DFT results

Calculations on tetragonal Na4MoO5 (I4) with r2SCAN shifted to the HSE06 gap yield a threshold energy for direct absorption of 1 per micrometer of 4.42 eV, a calculated energy difference ΔE (absorption onset minus band gap) of 0.01 eV, a threshold energy for direct absorption of 10 per micrometer of 5.13 eV, a coefficient of direct absorption for 589 nm light of 0.00 per μm and an ideal solar cell efficiency for a 0.5 μm thick absorber with direct absorption only of 0.0 %. With r²SCAN, we obtain for hexagonal Zr6Al2P (P-62m) a wavelength of the reflectance dip of 480 nm and a reflectance at the dip minimum of 40 %. With r²SCAN, we obtain for tetragonal W4Mo5 (I4/mmm) an abs. cross section per particle volume (small sphere in water, 400–700 nm) of 9.3 μm²/μm³ and an abs. cross section per particle volume (small sphere in water, 700–1350 nm) of 5.1 μm²/μm³. With r²SCAN, we obtain for tetragonal NbNi7As2 (I4/mmm) a shortest Ni–As distance of 2.34 angstrom, a shortest Nb–Ni distance of 2.57 angstrom and a shortest Ni–Ni bond length of 2.57 angstrom. Calculations on FrCuO2 (Cmcm) with r2SCAN shifted to the HSE06 gap yield a static index of refraction (electronic only) of 1.89, an ion-clamped dielectric constant of 3.57, a refractive index at a wavelength of 589 nm of 1.97, a long-wavelength birefringence of 0.461, a Δn at 589 nm of 0.566 and an Abbe coefficient of 14. With r²SCAN, we obtain for tetragonal VMnIrGa (I-4m2) a Fermi-level density of states g(EF) in the presence of SOC of 0.57 per eV per atom. Calculations on trigonal SrCaAl2Si2 (P-3m1) with r²SCAN yield a plasma frequency of 4.04 eV, a √⟨v_F²⟩ of 6.34 ×10⁵ m/s, a ρλ of 19.7 ×10⁻¹⁶ Ω m², a minimum plasma frequency of 3.03 eV, a Drude plasma energy (maximum over directions) of 4.46 eV and a ρλ product along the best axis of 16.4 ×10⁻¹⁶ Ω m². With r²SCAN, we obtain for D022 TaAl3 (remark: metallic, and in good metals electrons carry most of the heat) a Wiedemann–Franz electronic thermal conductivity at 300 K of 30 W m⁻¹ K⁻¹, a Pugh ratio (K/G) of 1.24, a longitudinal wave speed cL of 6.53 km s⁻¹, a speed of sound (transverse waves) of 4.07 km s⁻¹, a vm of 4.49 km s⁻¹, a Debye temperature of 534 K and a minimal lattice thermal conductivity (k_min) of 1.3 W m⁻¹ K⁻¹.